Simulation summary

zinc blende Si₀.₅Ge₀.₅, B–vacancy defect pair (B_Si–V_Si), ordered compound, not a random alloy, M_tot(q = 0) = 1 μB, M_tot(q = -1) = 2 μB by r2SCAN (remark: the spin is unsure; such values missed their lab check) => Franck–Condon shift dFC in charge state 0, from the geometry of charge state -1 0.04 eV, S (q = 0, from the q = -1 geometry) 3.6, effective vibrational quantum ħΩ at charge 0 along the generalized coordinate Q between charge states 0 and -1 10 meV, Franck–Condon shift dFC in charge state -1, from the geometry of charge state 0 0.06 eV, S (q = -1, from the q = 0 geometry) 4.7, effective vibrational quantum ħΩ at charge -1 along the generalized coordinate Q between charge states 0 and -1 13 meV
alpha-arsenic triselenide, As-site Ba, 4e site, 3-fold Se coordination, ⟨d⟩ = 2.42 Å by DD-RSH-CAM (remark: this method missed its lab check) => maximum stable charge state 1 e, lower limit of the stable charge states -1 e
monoclinic gallium oxide, O-site Te, charge +1, spin 1/2, on the O site with 3 Ga at a mean 1.91 Å, about Cs symmetry, nucleus: Te with 4 Ga at 2.51 to 3.11 Å and 2 O at 2.74 Å, part of the defect and with the most spin by DD-PBE0 on HSE06 geometries (remark: this charge is never the stable one; the isotropic part lacks core polarization) => isotropic hyperfine constant a_iso of tellurium-125 -548 MHz, anisotropic ¹²⁵Te hyperfine constant b (A∥ = a + 2b) -832 MHz
amorphous In-Zn oxide (In:Zn = 1:3), In atom (with a share of the trapped electrons; neighbours O at 2.08, 2.09 and 2.17 Å; nearest metal In at 3.04 Å; 1.5 Å from the defect) at an O vacancy (charge 0; the missing O was bonded to 2 In and 2 Zn; nearest metals In at 1.5 Å, In at 2.0 Å, Zn at 2.5 Å, Zn at 2.9 Å and Zn at 3.0 Å) by LAK on r2SCAN geometries (remark: such values missed their lab check, which had only other elements; a learned potential made the glass; includes a lasting rearrangement of the glass) => ¹¹⁵In nuclear quadrupole coupling constant (C_Q) 239 MHz, η (EFG) 0.14
the reaction Rh(acac)3* → Rh(CH3C(O)CHC(CH2)O)(acac)2* + H* on Rh(211) precovered with 5.6 O per nm², 1.78 nm² cell, acac: acetylacetonate by harmonic transition-state theory on RPBE//rev-vdW-DF2 (remark: any barrier to entering the layer is left out; may be too fast, as any rise to the separated fragments isn't counted) => log10 of the reactive uptake coefficient at 300 °C, excluding site blocking by the layer -22.7
fluorinated α-Al₂O₃ (0001) surface with an F coverage of 10.2 nm⁻², reaction Al(DME)* + 3 F* → Al vacancy + AlF3(DME)(g) (DME = 1,2-dimethoxyethane) at a top Al atom (originally bonded to 3 F and 3 O), rebuilt surface, 1.37 nm² simulation cell by HSE06-D3(BJ)//r2SCAN+rVV10 (remark: not checked against measurements; a state may be metastable; the surface has many rebuilt forms, and lower ones may exist) => etch product desorption energy 5.33 eV
α-cristobalite SiO₂(101) surface with 4.9 single silanol groups per nm², band of the Hf-Cl stretch of Cl bonded to Hf (one mode per cell) at the reacting site after the step B-O-H* + HfCl4 → B-O-HfCl3* + HCl (earlier: BCl3 binds at O-H and loses Cl as HCl, then H2O replaces the grafted group's Cl with OH, releasing HCl (twice)), slab model with a cell area of 1.6 nm² by rev-vdW-DF2 (remark: not checked against measurements; the product may have lower forms; less sure, as it couples to atoms that were held) => IR intensity per cell with the field normal to the surface 0.3 km/mol
the aqueous cleavage of the Si-C bond of Si(OH)2F-CH2SiH3 (a cluster model of SiC or SiCO) by NH2O⁻, 3 further explicit waters, etchant at 1 mol/L, associative path by PBE0-D3(BJ)/SMD//B3LYP-D4 (remark: this method missed its lab check) => ΔGRC relative to isolated reactants (T = 25 °C) -38.0 kJ mol⁻¹, ΔG_TS1 vs. isolated reactants (Si–O bond making plus 2 H transfers, T = 25 °C) 29.5 kJ mol⁻¹, free energy of intermediate 1 (adduct) at 25 °C with respect to the separated reactants -4.7 kJ mol⁻¹, G(TS2) − ΣG(isolated reactants) for the Si–O bond-forming step at 25 °C 62.7 kJ mol⁻¹, ΔG(IM2) relative to isolated reactants (adduct, T = 25 °C) 52.1 kJ mol⁻¹, TS3 Gibbs energy relative to the separated reactants at 25 °C (Si-C breaks, H transfers) 107.7 kJ mol⁻¹